Simulation summary

formula	system	theory	result
fourth transition state in the aqueous cleavage of the Ge-Ge bond of GeHF2-GeH3 (a cluster model of germanium) by F⁻	3 further explicit waters, etchant at 1 mol/L, associative path; at this point: H transfer	B3LYP-D4/C-PCM	Ge-Ge distance (bond to the leaving group) 4.313 Å; magnitude of the imaginary frequency 1110 cm-1
fourth transition state in the aqueous cleavage of the Ge-Ge bond of Ge(GeH3)F2-GeH3 (a cluster model of germanium) by F⁻	3 further explicit waters, etchant at 1 mol/L, associative path; at this point: H transfer	B3LYP-D4/C-PCM	Ge-Ge distance (bond to the leaving group) 4.264 Å; magnitude of the imaginary frequency 1244 cm-1
the third transition state in the aqueous cleavage of the Ge-Ge bond of GeH(GeH3)F-GeH3 (a cluster model of germanium) by HF	3 further explicit waters, etchant at 1 mol/L, associative path; at this point: 2 H transfers	B3LYP-D4/C-PCM	Ge-Ge distance (bond to the leaving group) 5.636 Å; magnitude of the imaginary frequency 548 cm-1
first intermediate in the aqueous cleavage of the Ge-Ge bond of GeH(GeH3)F-GeH3 (a cluster model of germanium) by OH⁻	3 further explicit waters, etchant at 1 mol/L, associative path; at this point: adduct	B3LYP-D4/C-PCM	Ge-Ge distance (bond to the leaving group) 2.434 Å; Ge-O distance (new bond) 1.941 Å; angle between the new bond and the bond to the leaving group 100 degrees
the second transition state in the aqueous oxidation of the Ge-Ge bond of GeH2F-GeH3 (a cluster model of germanium) by HO2⁻	3 further explicit waters, etchant at 1 mol/L, multistep oxidation; at this point: Ge-O forms, Ge-Ge breaks and O-O breaks	B3LYP-D4/C-PCM	Ge-Ge distance (bond to the leaving group) 2.609 Å; magnitude of the imaginary frequency 484 cm-1
intermediate in the aqueous cleavage of the Ge-Ge bond of Ge(GeH3)(OH)2-GeH3 (a cluster model of germanium) by water (helped by HF)	3 further explicit waters, etchant at 1 mol/L, direct path with no adduct; at this point: with the bond broken and a new group on the center	B3LYP-D4/C-PCM	Ge-Ge distance (bond to the leaving group) 4.183 Å
the third transition state in the aqueous cleavage of the Ge-Ge bond of GeHF2-GeH3 (a cluster model of germanium) by HF2⁻	3 further explicit waters, etchant at 1 mol/L, associative path; at this point: Ge-Ge breaks	B3LYP-D4/C-PCM	Ge-Ge distance (bond to the leaving group) 3.271 Å; magnitude of the imaginary frequency 112 cm-1
second transition state in the aqueous cleavage of the Ge-Ge bond of Ge(GeH3)(OH)2-GeH3 (a cluster model of germanium) by water (helped by H3PO4)	3 further explicit waters, etchant at 1 mol/L, direct path with no adduct; at this point: 2 H transfers	B3LYP-D4/C-PCM	Ge-Ge distance (bond to the leaving group) 5.905 Å; magnitude of the imaginary frequency 666 cm-1
second transition state in the aqueous oxidation of the Ge-Ge bond of GeH(GeH3)F-GeH3 (a cluster model of germanium) by HO2⁻	3 further explicit waters, etchant at 1 mol/L, multistep oxidation; at this point: Ge-O forms, Ge-Ge breaks and O-O breaks	B3LYP-D4/C-PCM	Ge-Ge distance (bond to the leaving group) 2.615 Å; magnitude of the imaginary frequency 478 cm-1
transition state in the aqueous cleavage of the Ge-Ge bond of GeH2(GeH3)-GeH3 (a cluster model of germanium) by HF2⁻	3 further explicit waters, etchant at 1 mol/L, direct path with no adduct; at this point: Ge-F forms, Ge-Ge breaks and H transfer	B3LYP-D4/C-PCM	Ge-Ge distance (bond to the leaving group) 2.887 Å; magnitude of the imaginary frequency 93 cm-1; Ge-F distance (forming bond) 1.986 Å; angle between the forming bond and the bond to the leaving group 170 degrees
third transition state in the aqueous cleavage of the Ge-Ge bond of GeH(OH)2-GeH3 (a cluster model of germanium) by F⁻	3 further explicit waters, etchant at 1 mol/L, associative path; at this point: Ge-O forms	B3LYP-D4/C-PCM	Ge-Ge distance (bond to the leaving group) 4.460 Å; magnitude of the imaginary frequency 82 cm-1; Ge-O distance (forming bond) 3.013 Å; angle between the forming bond and the bond to the leaving group 53 degrees
the second transition state in the aqueous oxidation of the Ge-Ge bond of Ge(GeH3)(OH)2-GeH3 (a cluster model of germanium) by ClO⁻	3 further explicit waters, etchant at 1 mol/L, multistep oxidation; at this point: Ge-O forms, Ge-Ge breaks and O-Cl breaks	B3LYP-D4/C-PCM	Ge-Ge distance (bond to the leaving group) 2.573 Å; magnitude of the imaginary frequency 389 cm-1
third transition state in the aqueous cleavage of the Ge-Ge bond of GeH2F-GeH3 (a cluster model of germanium) by water	3 further explicit waters, in pure water, associative path; at this point: H transfer	B3LYP-D4/C-PCM	Ge-Ge distance (bond to the leaving group) 4.659 Å; magnitude of the imaginary frequency 769 cm-1
the first intermediate in the aqueous cleavage of the Ge-Ge bond of GeH2(GeH3)-GeH3 (a cluster model of germanium) by F⁻ with NH4⁺	3 further explicit waters, etchant at 1 mol/L, its parts already together, direct path with no adduct; at this point: with the bond broken and a new group on the center	B3LYP-D4/C-PCM	Ge-Ge distance (bond to the leaving group) 3.570 Å; Ge-F distance (new bond) 1.891 Å; angle between the new bond and the bond to the leaving group 160 degrees
the second transition state in the aqueous oxidation of the Ge-Ge bond of GeH(OH)2-GeH3 (a cluster model of germanium) by HO2⁻	3 further explicit waters, etchant at 1 mol/L, multistep oxidation; at this point: Ge-O forms, Ge-Ge breaks, O-O breaks and H transfer	B3LYP-D4/C-PCM	Ge-Ge distance (bond to the leaving group) 2.594 Å; magnitude of the imaginary frequency 491 cm-1
first transition state in the aqueous cleavage of the Ge-Ge bond of Ge(GeH3)(OH)2-GeH3 (a cluster model of germanium) by water (helped by H3PO4)	3 further explicit waters, etchant at 1 mol/L, direct path with no adduct; at this point: Ge-O forms, Ge-Ge breaks and H transfer	B3LYP-D4/C-PCM	Ge-Ge distance (bond to the leaving group) 3.361 Å; magnitude of the imaginary frequency 80 cm-1; Ge-O distance (forming bond) 1.836 Å; angle between the forming bond and the bond to the leaving group 168 degrees
first intermediate in the aqueous cleavage of the Ge-Ge bond of Ge(GeH3)(OH)2-GeH3 (a cluster model of germanium) by water (helped by ethylenediamine)	3 further explicit waters, etchant at 1 mol/L, associative path; at this point: adduct	B3LYP-D4/C-PCM	Ge-Ge distance (bond to the leaving group) 2.444 Å
first transition state in the aqueous cleavage of the Ge-Ge bond of GeH(SiH3)2-GeH3 (a cluster model of SiGe) by F⁻	3 further explicit waters, etchant at 1 mol/L, direct path with no adduct; at this point: Ge-F forms, Ge-O forms and Ge-Ge breaks	B3LYP-D4/C-PCM	Ge-Ge distance (bond to the leaving group) 3.874 Å; magnitude of the imaginary frequency 34 cm-1
first transition state in the aqueous oxidation of the Ge-Ge bond of GeH2F-GeH3 (a cluster model of germanium) by peracetic acid	3 further explicit waters, etchant at 1 mol/L, multistep oxidation; at this point: Ge-O forms and 2 H transfers	B3LYP-D4/C-PCM	Ge-Ge distance (bond to the leaving group) 2.438 Å; magnitude of the imaginary frequency 388 cm-1; Ge-O distance (forming bond) 2.174 Å; angle between the forming bond and the bond to the leaving group 86 degrees